r2SCAN+rVV10 predicts that antipolar Pbca-ZrO<sub>2</sub> with 3.12% of the host cations replaced by scandium and 3.12% by vanadium (fully relaxed, single Zr<sub>30</sub>ScVO<sub>64</sub> SQS) has an effective coordination number of Sc of 6.8, an average bond length of Sc of 2.170 Å, an effective coordination number of Zr of 6.8, an average bond length of Zr of 2.147 Å, an effective coordination number of V of 4.9 and an average bond length of V of 1.898 Å. r2SCAN+rVV10 predicts that Hf<sub>0.5</sub>Zr<sub>0.5</sub>O<sub>2</sub>:Sc,Cl (antipolar Pbca, Sc = 6.25% of cations, Cl = 3.12% of anions) (fully relaxed, single Hf<sub>15</sub>Zr<sub>15</sub>Sc<sub>2</sub>O<sub>62</sub>Cl<sub>2</sub> SQS) has an effective coordination number of Sc of 6.0, an average bond length of Sc of 2.134 Å, an effective coordination number of Hf of 6.8, an average bond length of Hf of 2.141 Å, an effective coordination number of Zr of 6.7 and an average bond length of Zr of 2.149 Å. r2SCAN+rVV10 gives antipolar orthorhombic (Pbca) ZrO2 with Sc on 12.5% of the cation sites and Mo on 6.25% of the cation sites (stress-free, one quasi-random Zr26Sc4Mo2O64 cell) an effective coordination number of Sc of 6.7, an average bond length of Sc of 2.164 Å, an effective coordination number of Zr of 6.7, an average bond length of Zr of 2.143 Å, an effective coordination number of Mo of 5.9 and an average bond length of Mo of 1.948 Å.